First-principles data

Compound; Case; Method; Remark; Quadrupole coupling C_Q of ⁶⁷Zn [MHz]
a-InGaZnO4; "Zn atom (bonded to 4 O; 3.43 Å from the defect) at interstitial H (charge +1; as a hydroxyl; nearest metals Ga at 2.5 Å, Ga at 2.6 Å, In at 2.6 Å, Ga at 2.9 Å and Zn at 3.1 Å)"; LAK on r2SCAN geometries; "such values missed their lab check; a learned potential made the glass"; 21.3